First-principles data

intermetallic FeAl₆ [Cmcm], Pt at the Fe position, 1 in 4 | r2SCAN | lattice parameter along the a axis 7.383 angstrom | length of lattice vector b 6.470 angstrom | unit-cell parameter c 8.768 angstrom | doped-site bond distance d_avg, averaged over the 10 nearest neighbours 2.623 angstrom | per-atom volume change ΔV/V_0 2.009 %
Ta5W4Al [P4/mmm] | r2SCAN | lattice parameter along the a axis 3.275 angstrom | unit-cell parameter c 15.66 angstrom | density 16.48 g/cm^3 | mean NN distance 2.777 angstrom | smallest interatomic separation 2.740 angstrom
intermetallic SrTiPt₂Al [I-4m2], Hg at the Al position, 1 in 5 | r2SCAN | lattice parameter along the a axis 4.218 angstrom | unit-cell parameter c 11.51 angstrom | doped-site bond distance d_avg, averaged over the 4 nearest neighbours 2.795 angstrom | per-atom volume change ΔV/V_0 1.136 %
Co [Fm-3m], substitutional Ca impurity, 1 in 27 | PBEsol | lattice parameter along the a axis 3.511 angstrom | doped-site bond distance d_avg, averaged over the 12 nearest neighbours 2.591 angstrom | per-atom volume change ΔV/V_0 3.829 %
Hg₂Cd₃STe₄ [P1], Zn at the Cd position (next to 4 Te), 1 in 9 | r2SCAN | lattice parameter along the a axis 4.528 angstrom | length of lattice vector b 6.372 angstrom | unit-cell parameter c 11.98 angstrom | doped-site bond distance d_avg, averaged over the 4 nearest neighbours 2.654 angstrom | per-atom volume change ΔV/V_0 -1.380 %
Ba₆S₅Te [C2/m], Sb at the Te position, 1 in 4 | HSE06 | lattice parameter along the a axis 8.010 angstrom | length of lattice vector b 13.87 angstrom | unit-cell parameter c 7.959 angstrom | doped-site bond distance d_avg, averaged over the 6 nearest neighbours 3.418 angstrom | per-atom volume change ΔV/V_0 0.158 %
intermetallic La₃Ni₇Cu₂ [C2/m] | r2SCAN | lattice parameter along the a axis 8.786 angstrom | length of lattice vector b 5.077 angstrom | unit-cell parameter c 8.749 angstrom
nickel aluminum oxide (NiAl₂O₄) [I4₁/amd] | PBEsol | lattice parameter along the a axis 5.707 angstrom | unit-cell parameter c 8.066 angstrom
Pt₄Ti₄GeSi₃ [I-42m], As at the Si position (site 2 of 2), 1 in 6 | r2SCAN | lattice parameter along the a axis 5.903 angstrom | unit-cell parameter c 11.79 angstrom | doped-site bond distance d_avg, averaged over the 4 nearest neighbours 2.589 angstrom | per-atom volume change ΔV/V_0 0.717 %
rubidium copper gold chloride (Rb₂CuAuCl₆) [I4/mmm] | r2SCAN | lattice parameter along the a axis 7.075 angstrom | unit-cell parameter c 10.63 angstrom
Al₅GaN₃P₃ [P3m1], Te at the P position (next to 4 Al), 1 in 12 | r2SCAN | lattice parameter along the a axis 3.508 angstrom | unit-cell parameter c 17.19 angstrom | doped-site bond distance d_avg, averaged over the 4 nearest neighbours 2.562 angstrom | per-atom volume change ΔV/V_0 2.025 %
L12 AuCu3 [Pm-3m], Ga substituting for Cu, 1 in 24 | r2SCAN | lattice parameter along the a axis 3.745 angstrom | doped-site bond distance d_avg, averaged over the 12 nearest neighbours 2.667 angstrom | per-atom volume change ΔV/V_0 0.637 %
Ga₅P₂AsSb₂ [C2] | r2SCAN | lattice parameter along the a axis 5.766 angstrom | length of lattice vector b 28.83 angstrom | unit-cell parameter c 4.076 angstrom
WCoGe [P31m], As substituting for Ge (9-fold site), 1 in 9 | r2SCAN | lattice parameter along the a axis 6.015 angstrom | unit-cell parameter c 3.828 angstrom | doped-site bond distance d_avg, averaged over the 9 nearest neighbours 2.455 angstrom | per-atom volume change ΔV/V_0 -0.110 %
CoCu2Al, (11-20) film, about 8 Å thick | PBEsol | lattice parameter along the a axis 4.510 angstrom | length of lattice vector b 8.174 angstrom | mean NN distance 2.396 angstrom | thickness d from the bottommost to the topmost atom 6.952 angstrom
rocksalt InN [Fm-3m], Co at the In position, 1 in 16 | r2SCAN | lattice parameter along the a axis 4.627 angstrom | doped-site bond distance d_avg, averaged over the 6 nearest neighbours 2.179 angstrom | per-atom volume change ΔV/V_0 -2.216 %
ZrTiPdIn [P4mm] | r2SCAN | lattice parameter along the a axis 3.054 angstrom | unit-cell parameter c 7.991 angstrom
ZrVS₂Se₂ [P-3m1] | r²SCAN+D3(BJ) | lattice parameter along the a axis 3.553 angstrom | unit-cell parameter c 11.86 angstrom
CdI2-type SiS₂, Nb at the Si position, 1 in 9 | r²SCAN+D3(BJ) | lattice parameter along the a axis 3.315 angstrom | unit-cell parameter c 5.847 angstrom | doped-site bond distance d_avg, averaged over the 6 nearest neighbours 2.451 angstrom | per-atom volume change ΔV/V_0 2.451 %
ScSb5Se6Te3, P substituting for Te (site 3 of 3) in a sheet, 1 in 9 | r2SCAN | lattice parameter along the a axis 4.055 angstrom | length of lattice vector b 21.28 angstrom | thickness d from the bottommost to the topmost atom 7.065 angstrom | doped-site bond distance d_avg, averaged over the 3 nearest neighbours 2.597 angstrom | relative change in area per atom -1.126 %
Ni2FeTaO6 [R3], P substituting for O (site 1 of 2), 1 in 24 | r2SCAN | lattice parameter along the a axis 5.116 angstrom | unit-cell parameter c 14.12 angstrom | doped-site bond distance d_avg, averaged over the 4 nearest neighbours 2.235 angstrom | per-atom volume change ΔV/V_0 2.769 %
intermetallic Mg₄La₂AuAg [Amm2] | r2SCAN | lattice parameter along the a axis 8.189 angstrom | length of lattice vector b 4.623 angstrom | unit-cell parameter c 10.56 angstrom | density 5.646 g/cm^3 | mean NN distance 2.865 angstrom | smallest interatomic separation 2.789 angstrom
intermetallic V₇Co [Im-3m], Zr at the vanadium position (next to 8 V), 1 in 28 | r2SCAN | lattice parameter along the a axis 5.915 angstrom | doped-site bond distance d_avg, averaged over the 8 nearest neighbours 2.643 angstrom | per-atom volume change ΔV/V_0 1.979 %
intermetallic Fe₈Pt [I4/mmm] | PBEsol | lattice parameter along the a axis 8.565 angstrom | unit-cell parameter c 2.861 angstrom | density 10.15 g/cm^3 | mean NN distance 2.415 angstrom | smallest interatomic separation 2.349 angstrom
Zr₃C₂S [P6₃/mmc], N at the C position, 1 in 16 | r2SCAN | lattice parameter along the a axis 3.408 angstrom | unit-cell parameter c 17.53 angstrom | doped-site bond distance d_avg, averaged over the 6 nearest neighbours 2.341 angstrom | per-atom volume change ΔV/V_0 -0.298 %
intermetallic Ti₄MoAl₃ [P4/mmm], Hg at the Al position (site 2 of 3), 1 in 12 | r2SCAN | lattice parameter along the a axis 4.355 angstrom | unit-cell parameter c 6.779 angstrom | doped-site bond distance d_avg, averaged over the 12 nearest neighbours 2.878 angstrom | per-atom volume change ΔV/V_0 0.810 %
intermetallic CaLaAuCu [F-43m], Y at the Ca position, 1 in 8 | PBEsol | lattice parameter along the a axis 7.201 angstrom | doped-site bond distance d_avg, averaged over the 8 nearest neighbours 3.005 angstrom | per-atom volume change ΔV/V_0 0.171 %
tantalum niobium carbide (Ta₅NbC₆) [P-3m1], Mo at the Nb position, 1 in 4 | PBEsol | lattice parameter along the a axis 3.139 angstrom | unit-cell parameter c 15.36 angstrom | doped-site bond distance d_avg, averaged over the 6 nearest neighbours 2.222 angstrom | per-atom volume change ΔV/V_0 -0.323 %
barium strontium vanadium oxide (Ba₂SrV₂O₈) [R-3m] | HSE06 | lattice parameter along the a axis 5.766 angstrom | unit-cell parameter c 20.95 angstrom | density 4.890 g/cm^3 | mean NN distance 1.898 angstrom | mean interatomic distance between barium and its 10 nearest neighbouring atoms 2.873 angstrom
intermetallic PrCd₂, (10-10)-cut slab, about 9 Å thick | PBEsol | lattice parameter along the a axis 3.065 angstrom | length of lattice vector b 5.102 angstrom | mean NN distance 3.010 angstrom | thickness d from the bottommost to the topmost atom 7.512 angstrom
yttrium indium oxide (YInO₃) [Pnma], Ti at the In position, 1 in 8 | HSE06 | lattice parameter along the a axis 5.769 angstrom | length of lattice vector b 8.082 angstrom | unit-cell parameter c 5.453 angstrom | doped-site bond distance d_avg, averaged over the 6 nearest neighbours 2.075 angstrom | per-atom volume change ΔV/V_0 -1.286 %
zirconium titanium nitride (Zr₂TiN) [P6₃/mmc] | r2SCAN | lattice parameter along the a axis 3.203 angstrom | unit-cell parameter c 15.13 angstrom | density 6.036 g/cm^3 | mean NN distance 2.475 angstrom | smallest interatomic separation 2.275 angstrom